According to r2SCAN shifted to the HSE06 gap, Sr2MgIrO6 (Fm-3m) has a RI (long-wavelength limit) of 2.49, an ε_inf of 6.18, a real part of the complex refractive index at 589 nm of 3.32, an energy at which direct absorption first reaches 1 per micrometre of 2.17 eV, a calculated excess of the optical onset over the energy gap of 0.79 eV and an energy at which direct absorption first reaches 10 per micrometre of 2.27 eV.
At the r2SCAN+rVV10 shifted to the HSE06 gap level, rhombohedral NbAgBr6 (R-3, No. 148) shows a RI (long-wavelength limit) of 2.67, an ε_inf of 7.13, a real part of the complex refractive index at 589 nm of 3.73, a long-wavelength birefringence of 0.094, a birefringence at a wavelength of 589 nm of 0.855 and an energy at which direct absorption first reaches 1 per micrometre of 1.90 eV.
According to r2SCAN shifted to the HSE06 gap, orthorhombic OsSc2BiO8 (Cmmm, No. 65) has a RI (long-wavelength limit) of 3.30, an ε_inf of 10.9, a long-wavelength birefringence of 2.152, a birefringence at a wavelength of 589 nm of 0.500, an energy at which direct absorption first reaches 1 per micrometre of 1.14 eV and a calculated excess of the optical onset over the energy gap of 0.08 eV.
According to r2SCAN shifted to the HSE06 gap, K3Ag2ZnF9 (C2/m) has a RI (long-wavelength limit) of 4.72, an ε_inf of 22.3, a real part of the complex refractive index at 589 nm of 0.23, a long-wavelength birefringence of 1.577, a birefringence at a wavelength of 589 nm of 0.160 and an energy at which direct absorption first reaches 1 per micrometre of 0.21 eV.
According to r2SCAN+rVV10 shifted to the HSE06 gap, orthorhombic CaTlI3 (Cmcm, No. 63) has a RI (long-wavelength limit) of 2.14, an ε_inf of 4.57, a real part of the complex refractive index at 589 nm of 2.23, a long-wavelength birefringence of 0.023, a birefringence at a wavelength of 589 nm of 0.026 and an Abbe number of 17.
According to r2SCAN+rVV10 shifted to the HSE06 gap, monoclinic NbBaTl2Br8 (P2/m, No. 10) has a RI (long-wavelength limit) of 2.08, an ε_inf of 4.35, a real part of the complex refractive index at 589 nm of 2.27, a long-wavelength birefringence of 0.235, a birefringence at a wavelength of 589 nm of 0.439 and an energy at which direct absorption first reaches 1 per micrometre of 2.52 eV.
At the r2SCAN+rVV10 shifted to the HSE06 gap level, orthorhombic GaMnCs2S4 (Fddd, No. 70) shows a RI (long-wavelength limit) of 2.15, an ε_inf of 4.64, a real part of the complex refractive index at 589 nm of 2.10, a long-wavelength birefringence of 0.240, a birefringence at a wavelength of 589 nm of 0.781 and an energy at which direct absorption first reaches 1 per micrometre of 1.13 eV.
According to r2SCAN shifted to the HSE06 gap with spin–orbit coupling, BaPtH4 (Immm) has a RI (long-wavelength limit) of 2.16, an ε_inf of 4.65, a real part of the complex refractive index at 589 nm of 2.28, a long-wavelength birefringence of 0.108, a birefringence at a wavelength of 589 nm of 0.207 and an Abbe number of 11.
At the r2SCAN shifted to the HSE06 gap level, LiBiP2O7 (P21) shows a RI (long-wavelength limit) of 1.75, an ε_inf of 3.06, a real part of the complex refractive index at 589 nm of 1.78, a long-wavelength birefringence of 0.044, a birefringence at a wavelength of 589 nm of 0.045 and an Abbe number of 41.
According to r2SCAN+U shifted to the HSE06 gap, Li4CrNbW2O12 (P1) has a RI (long-wavelength limit) of 2.23, an ε_inf of 4.95, a real part of the complex refractive index at 589 nm of 2.31, a long-wavelength birefringence of 0.036, a birefringence at a wavelength of 589 nm of 0.045 and an Abbe number of 20.
According to r2SCAN shifted to the HSE06 gap, NaCa2C3H (P4/mbm) has a RI (long-wavelength limit) of 2.41, an ε_inf of 5.83, a real part of the complex refractive index at 589 nm of 2.66, a long-wavelength birefringence of 0.225, a birefringence at a wavelength of 589 nm of 0.264 and an energy at which direct absorption first reaches 1 per micrometre of 2.60 eV.
According to r2SCAN shifted to the HSE06 gap, CsNbB2O6 (Pmn21) has a RI (long-wavelength limit) of 1.78, an ε_inf of 3.17, a real part of the complex refractive index at 589 nm of 1.81, a long-wavelength birefringence of 0.020, a birefringence at a wavelength of 589 nm of 0.022 and an Abbe number of 34.
According to r2SCAN shifted to the HSE06 gap, tetragonal zinc oxide (I4cm, No. 108) has a RI (long-wavelength limit) of 1.87, an ε_inf of 3.49, a real part of the complex refractive index at 589 nm of 1.95, a long-wavelength birefringence of 0.017, a birefringence at a wavelength of 589 nm of 0.032 and an energy at which direct absorption first reaches 1 per micrometre of 2.70 eV. In the lab, ZnO (P63mc) shows a refractive index of 2.1 (at 550 nm, transparent contact layer material) and an electronic permittivity of 3.72. In the lab, ZnO (zincite, P63mc) shows a size of the birefringence of 0.016 (at 589 nm, natural crystal, 99.63% ZnO).
According to r2SCAN+U shifted to the HSE06 gap, tetragonal CrFr2F5 (P4/mmm, No. 123) has a RI (long-wavelength limit) of 1.50, an ε_inf of 2.25, a real part of the complex refractive index at 589 nm of 1.51, a long-wavelength birefringence of 0.007, a birefringence at a wavelength of 589 nm of 0.007 and an Abbe number of 77.
According to r2SCAN+rVV10 shifted to the HSE06 gap, C15H11NO2S6 (P-1) has a RI (long-wavelength limit) of 1.96, an ε_inf of 3.86, a real part of the complex refractive index at 589 nm of 2.07, a long-wavelength birefringence of 0.402, a birefringence at a wavelength of 589 nm of 0.502 and an energy at which direct absorption first reaches 1 per micrometre of 2.60 eV.
At the r2SCAN shifted to the HSE06 gap level, orthorhombic CaSr2F6 (Immm, No. 71) shows a RI (long-wavelength limit) of 1.46, an ε_inf of 2.14, a real part of the complex refractive index at 589 nm of 1.47, a long-wavelength birefringence of 0.001, a birefringence at a wavelength of 589 nm of 0.001 and an Abbe number of 110.
At the r2SCAN+rVV10 shifted to the HSE06 gap level, triclinic C10H24Mn2O14 (P-1, No. 2) shows a RI (long-wavelength limit) of 1.55, an ε_inf of 2.42, a real part of the complex refractive index at 589 nm of 1.57, a long-wavelength birefringence of 0.121, a birefringence at a wavelength of 589 nm of 0.128 and an Abbe number of 66.
At the r2SCAN shifted to the HSE06 gap level, monoclinic TaTiCaNaO6 (Pc, No. 7) shows a RI (long-wavelength limit) of 2.15, an ε_inf of 4.60, a real part of the complex refractive index at 589 nm of 2.22, a long-wavelength birefringence of 0.023, a birefringence at a wavelength of 589 nm of 0.027 and an Abbe number of 22.
At the r2SCAN shifted to the HSE06 gap with spin–orbit coupling level, hexagonal Y2TlRbS4 (P-6m2, No. 187) shows a RI (long-wavelength limit) of 2.35, an ε_inf of 5.54, a real part of the complex refractive index at 589 nm of 2.49, a long-wavelength birefringence of 0.014, a birefringence at a wavelength of 589 nm of 0.018 and an energy at which direct absorption first reaches 1 per micrometre of 3.63 eV.
At the r2SCAN shifted to the HSE06 gap level, monoclinic CuBa2PO (P2_1/m, No. 11) shows a RI (long-wavelength limit) of 2.68, an ε_inf of 7.20, a real part of the complex refractive index at 589 nm of 3.30, a long-wavelength birefringence of 0.379, a birefringence at a wavelength of 589 nm of 0.563 and an energy at which direct absorption first reaches 1 per micrometre of 1.41 eV.
According to r2SCAN shifted to the HSE06 gap, triclinic Ca3Be2(HPO4)2(PO4)2·4H2O (P-1, No. 2) has a RI (long-wavelength limit) of 1.58, an ε_inf of 2.49, a real part of the complex refractive index at 589 nm of 1.59, a long-wavelength birefringence of 0.029, a birefringence at a wavelength of 589 nm of 0.030 and an Abbe number of 85. When Ca3Be2(HPO4)2(PO4)2·4H2O (P-1) is measured, the refractive index is 1.564 (parafransoletite, at 589 nm, middle principal value).
At the r2SCAN+rVV10 shifted to the HSE06 gap level, RbCuInCl6 (C2) shows a RI (long-wavelength limit) of 1.70, an ε_inf of 2.88, a real part of the complex refractive index at 589 nm of 1.73, a long-wavelength birefringence of 0.099, a birefringence at a wavelength of 589 nm of 0.120 and an Abbe number of 26.
According to r2SCAN+rVV10 shifted to the HSE06 gap, monoclinic C3H2N2O3 (P2_1/c, No. 14) has a RI (long-wavelength limit) of 1.68, an ε_inf of 2.81, a real part of the complex refractive index at 589 nm of 1.71, a long-wavelength birefringence of 0.203, a birefringence at a wavelength of 589 nm of 0.222 and an Abbe number of 30.
At the r2SCAN shifted to the HSE06 gap level, tetragonal CuCa2F6 (P4_2/mnm, No. 136) shows a RI (long-wavelength limit) of 1.42, an ε_inf of 2.02, a real part of the complex refractive index at 589 nm of 1.43, a long-wavelength birefringence of 0.008, a birefringence at a wavelength of 589 nm of 0.008 and an Abbe number of 100.
At the r2SCAN+rVV10 shifted to the HSE06 gap level, triclinic C2H2AgN3 (P-1, No. 2) shows a RI (long-wavelength limit) of 1.80, an ε_inf of 3.23, a real part of the complex refractive index at 589 nm of 1.83, a long-wavelength birefringence of 0.262, a birefringence at a wavelength of 589 nm of 0.276 and an Abbe number of 36.
At the r2SCAN shifted to the HSE06 gap level, cubic Cu3PbLi4F12 (Im-3, No. 204) shows a RI (long-wavelength limit) of 1.58, an ε_inf of 2.49, a real part of the complex refractive index at 589 nm of 1.59, an Abbe number of 65, an energy at which direct absorption first reaches 1 per micrometre of 5.09 eV and a calculated excess of the optical onset over the energy gap of 0.18 eV.
At the r2SCAN shifted to the HSE06 gap level, orthorhombic CuYCaS3 (Cmcm, No. 63) shows a RI (long-wavelength limit) of 2.46, an ε_inf of 6.03, a real part of the complex refractive index at 589 nm of 2.61, a long-wavelength birefringence of 0.067, a birefringence at a wavelength of 589 nm of 0.068 and an energy at which direct absorption first reaches 1 per micrometre of 2.88 eV.
According to r2SCAN shifted to the HSE06 gap, cubic barium titanate has a RI (long-wavelength limit) of 2.31, an ε_inf of 5.33, a real part of the complex refractive index at 589 nm of 2.42, an Abbe number of 15, an energy at which direct absorption first reaches 1 per micrometre of 3.31 eV and a calculated excess of the optical onset over the energy gap of 0.09 eV. As measured, it has a refractive index of 2.4 (cubic perovskite, single crystal, paraelectric phase). As measured, BaTiO3 (P4mm) has an electronic permittivity of 5.76 (approximate, square of visible refractive index 2.4).
According to r2SCAN+rVV10 shifted to the HSE06 gap, monoclinic Rb4As2S5 (Cm, No. 8) has a RI (long-wavelength limit) of 1.98, an ε_inf of 3.90, a real part of the complex refractive index at 589 nm of 2.07, a long-wavelength birefringence of 0.156, a birefringence at a wavelength of 589 nm of 0.190 and an Abbe number of 13.
According to r2SCAN+rVV10 shifted to the HSE06 gap, K2PtCl6-type rubidium hexachlorotitanate has a RI (long-wavelength limit) of 1.88, an ε_inf of 3.54, a real part of the complex refractive index at 589 nm of 1.96, an Abbe number of 14, an energy at which direct absorption first reaches 1 per micrometre of 3.61 eV and a calculated excess of the optical onset over the energy gap of 0.15 eV.
According to r2SCAN shifted to the HSE06 gap, monoclinic Cd5B3O9Cl (Cm, No. 8) has a RI (long-wavelength limit) of 1.84, an ε_inf of 3.38, a real part of the complex refractive index at 589 nm of 1.87, a long-wavelength birefringence of 0.064, a birefringence at a wavelength of 589 nm of 0.070 and an Abbe number of 41.
According to r2SCAN shifted to the HSE06 gap, K2PdTe3O12 (R-3m) has a RI (long-wavelength limit) of 2.01, an ε_inf of 4.02, a real part of the complex refractive index at 589 nm of 2.09, a long-wavelength birefringence of 0.026, a birefringence at a wavelength of 589 nm of 0.039 and an Abbe number of 15.